1. non-crystalline HfO$_{2}$ with 6.7 surface OH groups per square nanometer, reaction O-[C3H9Si]* + Hf(NMe2)4 → O-Hf(NMe2)3* + [C3H9Si]NMe2 (Hf(NMe2)4 = tetrakis(dimethylamido)hafnium) at a full inhibitor layer of (diethylamino)trimethylsilane (bound by SiMe3(NEt2) + H* → SiC3H9* + C4H11N; 2.5 per nm²), in-plane cell area 1.19 nm², pressure of the gas 10 Pa: transition-state theory on r²SCAN+rVV10 (remark: not checked against measurements; an unconfirmed saddle; one patch of a glass that a learned potential made; other bonds change too; with estimated vibrations) log10(r$_{net}$ / s⁻¹) per site at 150 °C, competing reactions neglected -19.9, log10(r$_{net}$ / s⁻¹) per site at 250 °C, competing reactions neglected -17.5, log10(r$_{net}$ / s⁻¹) per site at 350 °C, competing reactions neglected -15.9
2. non-crystalline TiO$_{2}$ with 4.1 surface OH groups per square nanometer, reaction Ru(tmm)(CO)3 → Ru(tmm)(CO)2* + CO (Ru(tmm)(CO)3 = tricarbonyl(trimethylenemethane)ruthenium) at a full inhibitor layer of butanethiol (bound by BuSH + OH* → C4H9S* + H2O; 2.7 per nm²), in-plane cell area 1.46 nm², pressure of the gas 10 Pa: transition-state theory on optB88-vdW//r²SCAN+rVV10 (remark: not checked against measurements; one patch of a glass that a learned potential made; with estimated vibrations) log10(r$_{net}$ / s⁻¹) per site at 150 °C, competing reactions neglected -14.4, log10(r$_{net}$ / s⁻¹) per site at 250 °C, competing reactions neglected -11.9, log10(r$_{net}$ / s⁻¹) per site at 350 °C, competing reactions neglected -10.1
3. methylated a-SiO$_{2}$ slab modeling SiOCH, bearing 2.8 Si-CH$_{3}$ groups and 1.4 OH groups per nm², reaction C-H* + RuO4 → C-(RuO4·H)* at a full inhibitor layer of butanoic acid (bound by nPrCOOH + OH* → C4H7O2* + H2O; 0.7 per nm²), in-plane cell area 1.45 nm², pressure of the gas 10 Pa: transition-state theory on optB88-vdW//r²SCAN+rVV10 (remark: not checked against measurements; one patch of a glass that a learned potential made; the slab may have a lower form; with estimated vibrations) log10(r$_{net}$ / s⁻¹) per site at 150 °C, competing reactions neglected -8.4, log10(r$_{net}$ / s⁻¹) per site at 250 °C, competing reactions neglected -7.0, log10(r$_{net}$ / s⁻¹) per site at 350 °C, competing reactions neglected -7.7
4. non-crystalline Al$_{2}$O$_{3}$ with 7.2 surface OH groups per square nanometer, reaction Mo(CO)6 → Mo(CO)5* + CO at a full inhibitor layer of acetylacetone (enol) (bound by Hacac + OH* → C5H7O2* + H2O; 3.6 per nm²), in-plane cell area 1.11 nm², pressure of the gas 10 Pa: transition-state theory on optB88-vdW//r²SCAN+rVV10 (remark: not checked against measurements; a surface atom is drawn up, over an unknown barrier; an unconfirmed saddle; one patch of a glass that a learned potential made; the slab has a lower form; with estimated vibrations) log10(r$_{net}$ / s⁻¹) per site at 150 °C, competing reactions neglected -14.5, log10(r$_{net}$ / s⁻¹) per site at 250 °C, competing reactions neglected -11.7, log10(r$_{net}$ / s⁻¹) per site at 350 °C, competing reactions neglected -9.7
5. clean ruthenium (0001) surface, reaction [C4H9S]* + HfCpCl3 → Cl* + [C4H9S]Hf(C5H5)Cl2 (HfCpCl3 = trichloro(cyclopentadienyl)hafnium) at a full inhibitor layer of butanethiol (bound by BuSH → C4H9S* + ½ H2; 5.7 per nm²), in-plane cell area 1.57 nm², pressure of the gas 10 Pa: transition-state theory on r²SCAN+rVV10 (remark: not checked against measurements; from a constrained structure, not a true saddle; the final products' energy is unknown; with estimated vibrations) log10(r$_{net}$ / s⁻¹) per site at 150 °C, competing reactions neglected -47.9, log10(r$_{net}$ / s⁻¹) per site at 250 °C, competing reactions neglected -39.2, log10(r$_{net}$ / s⁻¹) per site at 350 °C, competing reactions neglected -33.2
6. amorphous Si$_{3}$N$_{4}$ with 4.3×10¹⁴ cm⁻² NH$_{2}$ and 4.3×10¹⁴ cm⁻² NH, reaction N-H* + B2H6 → N-B2H5* + H2, in-plane cell area 1.16 nm², pressure of the gas 10 Pa: transition-state theory on optB88-vdW//r²SCAN+rVV10 (remark: r2SCAN+rVV10 missed its lab check on sticking probabilities; a higher saddle may lie on the way; its edge-sharing tetrahedra may be unusually reactive; one patch of a glass that a learned potential made; other bonds change too; the saddle may be that of another motion; the slab has a lower form; with estimated vibrations) log10(r$_{net}$ / s⁻¹) per site at 150 °C, competing reactions neglected -15.9, log10(r$_{net}$ / s⁻¹) per site at 250 °C, competing reactions neglected -12.6, log10(r$_{net}$ / s⁻¹) per site at 350 °C, competing reactions neglected -10.4, log10(r$_{net}$ / s⁻¹) per site at 450 °C, competing reactions neglected -8.8
7. a-MoO$_{3}$ surface (4.1 OH nm⁻²) representing the native oxide of molybdenum, reaction MoCp2H2 → MoH(C5H5)2* + H* (MoCp2H2 = bis(cyclopentadienyl)dihydridomolybdenum), in-plane cell area 1.46 nm², pressure of the gas 10 Pa: transition-state theory on optB88-vdW//r²SCAN+rVV10 (remark: r2SCAN+rVV10 missed its lab check on sticking probabilities; one patch of a glass that a learned potential made; the path was followed in a higher electronic state; the product can fall back, so it assumes a further step that takes 1 s; with estimated vibrations) log10(r$_{net}$ / s⁻¹) per site at 150 °C, competing reactions neglected -10.2, log10(r$_{net}$ / s⁻¹) per site at 250 °C, competing reactions neglected -8.2, log10(r$_{net}$ / s⁻¹) per site at 350 °C, competing reactions neglected -6.9, log10(r$_{net}$ / s⁻¹) per site at 450 °C, competing reactions neglected -7.3
8. clean copper (111) surface, reaction Ru(tmm)(CO)3 → Ru(CO)3* + tmm* (Ru(tmm)(CO)3 = tricarbonyl(trimethylenemethane)ruthenium) at a full inhibitor layer of benzenethiol (bound by PhSH → C6H5S* + ½ H2; 5.4 per nm²), in-plane cell area 1.48 nm², pressure of the gas 10 Pa: transition-state theory on optB88-vdW//r²SCAN+rVV10 (remark: not checked against measurements; a surface atom is drawn up, over an unknown barrier; from a constrained structure, not a true saddle; its electronic state is in doubt; the final products' energy is unknown; with estimated vibrations) log10(r$_{net}$ / s⁻¹) per site at 150 °C, competing reactions neglected -34.3, log10(r$_{net}$ / s⁻¹) per site at 250 °C, competing reactions neglected -27.8, log10(r$_{net}$ / s⁻¹) per site at 350 °C, competing reactions neglected -23.4
9. non-crystalline Ta$_{2}$O$_{5}$ with 4.7 surface OH groups per square nanometer, reaction Ru(EtCp)(dmpd) → Ru(EtCp)* + dmpd* (Ru(EtCp)(dmpd) = (2,4-dimethylpentadienyl)(ethylcyclopentadienyl)ruthenium), in-plane cell area 1.27 nm², pressure of the gas 10 Pa: transition-state theory on optB88-vdW//r²SCAN+rVV10 (remark: r2SCAN+rVV10 missed its lab check on sticking probabilities; a lower path may exist; one patch of a glass that a learned potential made; the product can fall back, so it assumes a further step that takes 1 s; the slab has a lower form; with estimated vibrations) log10(r$_{net}$ / s⁻¹) per site at 150 °C, competing reactions neglected -30.6, log10(r$_{net}$ / s⁻¹) per site at 250 °C, competing reactions neglected -25.1, log10(r$_{net}$ / s⁻¹) per site at 350 °C, competing reactions neglected -23.2, log10(r$_{net}$ / s⁻¹) per site at 450 °C, competing reactions neglected -21.9
10. clean tungsten (110) surface, reaction [Cl]* + Hf(NMe2)4 → NMe2* + [Cl]Hf(NMe2)3 (Hf(NMe2)4 = tetrakis(dimethylamido)hafnium) at a full inhibitor layer of trichloro(propyl)silane (bound by Si(nPr)Cl3 → SiC3H7* + 3 Cl*; 1.3 per nm²), in-plane cell area 1.48 nm², pressure of the gas 10 Pa: transition-state theory on r²SCAN+rVV10 (remark: not checked against measurements; from a constrained structure, not a true saddle; with estimated vibrations) log10(r$_{net}$ / s⁻¹) per site at 150 °C, competing reactions neglected 4.0, log10(r$_{net}$ / s⁻¹) per site at 250 °C, competing reactions neglected 2.6, log10(r$_{net}$ / s⁻¹) per site at 350 °C, competing reactions neglected 1.1
11. clean TiN(100) surface, reaction TiCl4 → TiCl3* + Cl* at a full inhibitor layer of butanethiol (bound by BuSH → C4H9S* + ½ H2; 5.6 per nm²), in-plane cell area 1.78 nm², pressure of the gas 10 Pa: transition-state theory on rev-vdW-DF2//r²SCAN+rVV10 (remark: not checked against measurements; from a constrained structure, not a true saddle; other bonds change too; the inhibitors move aside, over an unknown barrier; the product can fall back, so it assumes a further step that takes 1 s; the reference layer relaxed to a lower form; the top may be a constrained point on the way into the layer; with estimated vibrations) log10(r$_{net}$ / s⁻¹) per site at 150 °C, competing reactions neglected -31.2, log10(r$_{net}$ / s⁻¹) per site at 250 °C, competing reactions neglected -25.7, log10(r$_{net}$ / s⁻¹) per site at 350 °C, competing reactions neglected -23.5
12. hydroxylated m-ZrO$_{2}$($\bar{1}$11) with 4.5 bridging OH/nm², reaction [C4H8O]H* + HfCl4 → [C4H8O]HfCl3* + HCl at a full inhibitor layer of butanal (bound by butanal + H* → C4H9O*; 3.0 per nm²), in-plane cell area 1.33 nm², pressure of the gas 10 Pa: transition-state theory on rev-vdW-DF2//r²SCAN+rVV10 (remark: not checked against measurements; an unconfirmed saddle; the separated products may be too high; with estimated vibrations) log10(r$_{net}$ / s⁻¹) per site at 150 °C, competing reactions neglected 4.2, log10(r$_{net}$ / s⁻¹) per site at 250 °C, competing reactions neglected 4.1, log10(r$_{net}$ / s⁻¹) per site at 350 °C, competing reactions neglected 4.1